HSE06 gives Th2S3-type titanium sesquioxide a calculated widest gap near the Fermi level of 1.832 eV and a calculated gap between filled and empty levels of 0.958 eV. When Ti2O3 (α, R-3c) is measured, the band gap is 0.1 eV (approximate value).
mTASK gives a neutral Ti-on-Sc antisite in LiScTi2O6 (Pmc21) (40-atom cell) a calculated widest gap near the Fermi level of 3.149 eV and a calculated gap between filled and empty levels of 1.180 eV.
HSE06@PBE predicts that a Pb substitutional on Sn (Pb_{Sn}) in SnHfSr2O6 (I4/m, #87) (1 in 4) has a calculated widest gap near the Fermi level of 4.620 eV and a calculated gap between filled and empty levels of 4.620 eV.
GW (G₀W₀@PBEsol) predicts that KH3O2 (P21/c) has a calculated widest gap near the Fermi level of 7.176 eV and a calculated gap between filled and empty levels of 7.176 eV.
PBEsol gives a neutral N-site vacancy (V_{N}) (next to 2 Al and 2 B) in AlBN2 (P-4m2, #115) (32-atom cell) (remark: doubtful) a calculated widest gap near the Fermi level of 1.841 eV.
PBEsol predicts that As substituting for Si (site 7 of 7) in GeSi13 (Cm) (1 in 65) has a calculated widest gap near the Fermi level of 0.367 eV and a calculated gap between filled and empty levels of 0.000 eV.
r²SCAN gives an Au substitutional on In (Au_{In}) in In2S3 (indium sulphide) (R-3c, #167) (1 in 12) a calculated widest gap near the Fermi level of 0.787 eV and a calculated gap between filled and empty levels of 0.787 eV. Experimentally, undoped In2S3 (β, I41/amd) has a band gap of 2.1 eV (indirect).
HSE06 gives a Sn substitutional on Sb (Sn_{Sb}) in Li3SbS4 (lithium thioantimonate) (I-42m, #121) (1 in 8) a calculated widest gap near the Fermi level of 3.146 eV and a calculated gap between filled and empty levels of 0.000 eV.